First-principles data

Crystal & Space group & Case & Functional & Remark & Result \\
\hline
fragmentation of surface-bound CHCHCC into surface-bound CHCHC and a carbon adatom on the (001) face of beta-Mo2N terminated by molybdenum and nitrogen & - & - & harmonic transition-state theory on RPBE//rev-vdW-DF2 & a much lower path may exist & log10 of the forward rate constant in s⁻¹ (200 °C) -1.0; log10 of the forward rate constant in s⁻¹ (300 °C) 1.4; log10 of the forward rate constant in s⁻¹ (400 °C) 3.1; log10 of the backward rate constant in s⁻¹ (300 °C, per site at unit coverages) -2.3 \\
free pair of neutral nickel and krypton atoms & - & b = 0 trajectory on the lowest electronic state found, as a function of relative translational energy & scalar-relativistic CCSD(T) & not checked against measurements & distance of closest approach (at 3000 eV) 0.4042 Å \\
molybdenum & Im-3m & one argon atom captured by a single vacancy, Ar adjacent to 14 Mo & r2SCAN & - & shortest Ar-Mo distance 2.78 Å; distance of Ar from the nearest ideal Mo site (a vacated one) 0.00 Å \\
cobalt monoaluminide & Pm-3m & unsupported (110) film with a thickness of 1.2 nm, made, thickness: 6 atomic layers, top-side adsorbate: ordered Cl at 8.9 atoms/nm², temperature: 300 K, transport direction: [001] & PBEsol & not checked against measurements; the adsorbed atoms are so close that they probably repel and overlap & ballistic conductance per width (Fermi level shifted by -0.2 eV) 14.0 G₀/nm; ballistic conductance per width (Fermi level shifted by -0.1 eV) 11.4 G₀/nm; ballistic conductance per width (Fermi level shifted by +0.1 eV) 8.11 G₀/nm; ballistic conductance per width (Fermi level shifted by +0.2 eV) 7.78 G₀/nm \\
AgCl(100) facet & - & top Ag atom (originally bonded to 4 Cl), 1.81 nm² supercell & r2SCAN+rVV10 & the whole slab distorted, so it may not be the real surface & Bader charge of the Ag atom 0.59 e; length of the Ag atom's shortest bond to the surface 2.55 Å \\
V_O near the SiO2/Si0.5Ge0.5(001) interface, Si0.5Ge0.5 strained to Si & - & layer: amorphous SiO2, distance from interface 2: 0.7 Å, bonded atoms: 2 Si & HSE06 & one site in one model; one charge is only metastable; includes a wider rearrangement of the stack; the carrier is trapped on other atoms nearby; not converged with the cell's size; this method missed its lab check & transition level above valence band of Si0.5Ge0.5 (0/-2) 1.54 eV; transition level below conduction band of Si0.5Ge0.5 (0/-2) -0.80 eV; transition level above valence band of amorphous SiO2 (0/-2) 6.17 eV; transition level below conduction band of amorphous SiO2 (0/-2) 1.31 eV; transition level above valence band of Si0.5Ge0.5 (-1/-2) 0.93 eV; transition level below conduction band of Si0.5Ge0.5 (-1/-2) -0.20 eV \\
titanium disilicide & Fddd & Sn incorporated on the Si sublattice, axes labelled so that c > b > a & PBEsol & not checked against measurements & formation energy relative to that of Sn's most stable site (extreme Ti-rich limit, where a native defect costs no energy) 0.00 eV; formation energy relative to that of Sn's most stable site (extreme Si-rich limit, where a native defect costs no energy) 1.09 eV; formation energy relative to that of Sn's most stable site (chemical potentials midway between their two extremes) 0.00 eV \\
wurtzite-type GaN with zinc substituted on 16.7% and tin on 16.7% of the cation sites & - & cell and ions relaxed to zero stress, single Ga32Zn8Sn8N48 SQS cell & PBEsol & not checked against measurements; the gap is narrow, which makes responses unsure & longitudinal sound speed along c at open circuit 7.27 km/s \\
180° polarization domain wall on (10-10) in wurtzite-structure AlN & - & zigzag-type domain wall, IDB* configuration, strained biaxially by -3% transverse to the polar axis & HSE06 on r2SCAN+rVV10 geometries & not checked against measurements; small changes of the gap are unreliable & calculated band gap (of a single domain, on the supercell's k-mesh) 6.07 eV; calculated band gap (with the walls, on the supercell's k-mesh) 6.07 eV; valence band edge relative to a single domain's -0.02 eV; conduction band edge relative to a single domain's -0.03 eV \\
amorphous In-Zn oxide (In:Zn = 2:1) & - & metal with a share of the trapped electrons at an O vacancy (charge 0) & LAK on r2SCAN geometries & such values missed their lab check, which had only other elements; a learned potential made the glass; some sites may ionize in a larger cell & size of the quadrupole coupling C_Q of ¹¹⁵In (mean over 7 sites where that is In) 202 MHz; size of the quadrupole coupling C_Q of ¹¹⁵In (lowest of 7 sites where that is In) 140 MHz; size of the quadrupole coupling C_Q of ¹¹⁵In (highest of 7 sites where that is In) 251 MHz; scatter (1σ) of the size of the quadrupole coupling C_Q of ¹¹⁵In (over 7 sites where that is In) 42 MHz \\
ZnO (P63mc) with Mo on 2.08% of the Zn sites (8.8×10²⁰ cm⁻³) & - & periodic array of neutral dopants, at the undoped r2SCAN lattice, no spin-orbit coupling & r2SCAN & not checked against measurements; the Fermi level is uncertain & Fermi level above the conduction band edge 1.441 eV \\
amorphous In-Ga oxide (In:Ga = 3:1) & - & O atom (bonded to 3 In and 1 Ga; 2.91 Å from the defect) (the higher in coupling of 2 such) at an O vacancy holding one H (charge +1; as H on metal; the missing O was bonded to 3 In and 1 Ga; nearest metals In at 2.0 Å, In at 2.2 Å, In at 2.3 Å, Ga at 2.9 Å and In at 3.7 Å) & LAK on r2SCAN geometries & such values missed their lab check; a learned potential made the glass; the sign means little, as η is near 1 & quadrupole coupling C_Q of ¹⁷O 2.80 MHz \\
Ni_Al substitution at the Σ3 (111)[1-10] STGB in CsCl-type NiAl & - & 1.76 at/nm² of solute & r2SCAN & - & shortest Ni-Ni distance 2.34 Å; shortest Ni-Al distance 2.73 Å; Bader charge of the Ni solute -0.23 e; expansion normal to the boundary, relative to the clean one -0.02 Å \\
clean Ru(0001) & - & ordered monolayer of the thiol C10H5F17S (R-SH → RS* + ½ H2, R = 1H,1H,2H,2H-perfluorodecyl), 2.27 molecules/nm², 1 per cell & rev-vdW-DF2 & this kind of calculation missed its lab check; such tilts were far too large & tilt of the tails from the surface normal 56 degrees \\
bare W(110) & - & reaction Mo(CO)6 → Mo(CO)5* + CO* at a full inhibitor layer of pyridine (bound by pyridine → C5H4N* + ½ H2; 4.7 per nm²), less one molecule per cell,, 1.48 nm² cell, gas at 10 Pa & transition-state theory on optB88-vdW//r2SCAN+rVV10 & not checked against measurements; from a constrained structure, not a true saddle; other bonds change too; the inhibitors move aside, over an unknown barrier; the top may be a constrained point on the way into the layer; with estimated vibrations & Arrhenius activation energy of the reaction from the adsorbed state (250 °C) 0.41 eV; log10 of the rate constant of the reaction from the adsorbed state in s⁻¹ (250 °C) 6.1; log10 of the reverse rate constant in s⁻¹ (250 °C) -3.6; log10 of the reaction probability per collision (250 °C) -3.6 \\
M-phase (P21/c) ZrO2 (-101) film with 5 layers of metal ions and vacuum on both sides & - & before adsorption & one-shot HSE06 on r2SCAN+rVV10 orbitals and geometries & this method missed its lab check; the k-mesh can miss a band edge & ionisation energy (from the bulk band edge, mean of both faces) 7.66 eV \\
β-Ga2O3 & C2/m & interstitial Pt, in the lowest form on its migration path & r2SCAN & not checked against measurements & lowest principal value of the elastic dipole (positive if it expands the crystal) (charge 0) 16.0 eV; middle principal value of the elastic dipole (positive if it expands the crystal) (charge 0) 21.5 eV; highest principal value of the elastic dipole (positive if it expands the crystal) (charge 0) 27.8 eV \\
CuAu-I ordered InGaAs2 & P-4m2 & interstitial H, In and Ga in alternate (001) planes (the real alloy is mostly random), charge +1, Cs symmetry, local vibrational mode: the highest of 3, mainly a stretch of As-H & PBEsol at r2SCAN's lattice & rough, as the stretch pulls hard on its neighbours & harmonic wavenumber (64-site cell, one k-point) 1918 cm-1 \\
gaseous MoO2Cl(OH)⁻ & - & doublet, anion of: chloro(hydroxo)dioxomolybdenum & ωB97X-D3(BJ) & - & Hirshfeld spin population on the Cl atom 0.06; Hirshfeld spin population on the hydroxo ligand 0.06 \\
Cl/V_C-graphene (one Cl atom, single vacancy, free-standing sheet) & - & activated complex for permeation & r2SCAN+rVV10 & - & harmonic wavenumber of the guest with the sheet held still (highest mode) 547 cm-1; harmonic wavenumber of the guest with the sheet held still (2nd highest mode) 490 cm-1; harmonic wavenumber of the guest with the sheet held still (3rd highest mode, negative if imaginary) -230 cm-1 \\
reactant complex of the gas-phase oxidative addition Ru(dmbd)(CO)2 + HCl → RuH(dmbd)Cl(CO)2 & - & singlet; dmbd: 2,3-dimethylbutadiene & PW6B95-D3(BJ)//ωB97X-D3(BJ) & not checked against measurements & enthalpy at 298 K relative to the separated reactants -37.5 kJ/mol \\
gas-phase reaction RuCpCl(CO)2 → RuCl(CO)2 + Cp & - & - & a collision-limit estimate on CCSD(T)//PBE0-D3(BJ) & not checked against measurements & log10 of an upper bound on the high-pressure rate constant in s⁻¹ (200 °C) -18.8; log10 of an upper bound on the high-pressure rate constant in s⁻¹ (300 °C) -11.9; log10 of an upper bound on the high-pressure rate constant in s⁻¹ (400 °C) -7.0 \\
alpha-aluminium oxide & - & C incorporated on the Al sublattice complexed with Cl incorporated on the O sublattice, charge +2, C1 symmetry, local vibrational mode: the highest of 3, mainly a stretch of O-C & PBEsol at r2SCAN's lattice & its lab check passed, but had no case like this & harmonic wavenumber 1461 cm-1 \\
gaseous MoO2H⁻ & - & anion of: hydridodioxomolybdenum & ωB97M-V//ωB97X-D3(BJ) & - & ground-state spin multiplicity 3 \\